{"compound": "CoCuSi2", "space_group": "Pmn21", "method": "DFT (PBE)", "maximum first-shell bond length around copper [Å]": 2.741}
{"compound": "Ge1 Si1", "space_group": "P-6m2", "system": "ε = +1.6% along [11-20], all other strain components zero", "method": "Tersoff (force field)", "E_strain [meV/atom]": 2.767, "uniaxial stress (+ tensile, − compressive) [GPa]": 2.580}
{"compound": "Cs2 N2 Se1 Zn3", "space_group": "P6/mmm", "method": "DFT (PBE)", "E_form [eV per atom]": -0.17}
{"compound": "Hf2TiSnS8", "system": "sheet, +1% uniaxial strain in its plane, at right angles to a shortest lattice vector", "method": "HSEsol", "remark": "doubtful: the step to a band edge, which was taken from another method's bands, may not hold here", "ionization potential [eV]": 6.95}
{"compound": "D022-TiGa3", "system": "biaxial ε∥ = +1.6%, (100) plane", "method": "DFT (PBEsol)", "remark": "doubtful", "direction-averaged in-plane stress σip (positive for tension) [GPa]": 3.030}
{"compound": "Be1 P2 S1 Sc2", "space_group": "P-6m2", "method": "DFT (PBE)", "calculated density [g/cc]": 2.502, "average nearest-neighbour interatomic distance [Å]": 2.315, "unit cell dimension a [Å]": 3.858, "cell length c [Å]": 9.934, "average S-site bond length (6 nearest neighbors) [Å]": 2.814}
{"compound": "Pd2 Pt1 Si4 Ti1", "space_group": "Pm", "method": "DFT (PBE)", "shortest bond length from Si to its first coordination sphere [Å]": 2.474, "maximum first-shell bond length around silicon [Å]": 2.729}
{"compound": "Mg1 O3 Ti1", "space_group": "R-3", "system": "fixed MgSnO3 cell", "method": "DFT (PBEsol)", "remark": "doubtful", "hole effective mass mh* harmonically averaged over directions [m0]": 2.101}
{"compound": "As1 In2 N1", "space_group": "P3m1", "system": "biaxial ε∥ = -1.5%, (0001) plane", "method": "DFT (PBE)", "out-of-plane strain normal to (0001) [%]": 1.093}
{"compound": "La2CH2", "space_group": "I-4m2", "method": "DFT (r2SCAN)", "softest optical mode frequency at q = 0 (negative if unstable) [cm⁻¹]": -148.8}
{"compound": "β-NaS", "space_group": "P63/mmc", "system": "at 2 GPa", "method": "HSE06@PBE", "computed band gap Eg [eV]": 2.34}
{"compound": "Al1 Cu1 Ti2", "space_group": "P4/mmm", "method": "MACE-MPA-0 (machine-learned potential)", "bulk modulus [GPa]": 117}
{"compound": "Co1 F2 Li2 O1", "space_group": "P4/nmm", "method": "PBE+U", "net magnetization [Bohr magnetons per atom]": 0.00}
{"compound": "Al4 Co2 Pt1 Ru1", "space_group": "Cmmm", "method": "DFT (PBEsol)", "unit cell dimension a [Å]": 5.782, "b [Å]": 11.51, "cell length c [Å]": 2.997, "calculated density [g/cc]": 8.694, "average nearest-neighbour interatomic distance [Å]": 2.509, "shortest bond length from Ru to its first coordination sphere [Å]": 2.547}
{"compound": "Cu1 In2", "space_group": "Amm2", "system": "at 1.5 GPa", "method": "PET-OMAD-S (machine-learned potential)", "volume per atom [Å3/atom]": 20.8}
{"compound": "Al1 N1", "method": "DFT (PBEsol)", "Debye characteristic temperature from elastic data [K]": 915.6, "measured": "Debye temperature = 970 K (300 K)"}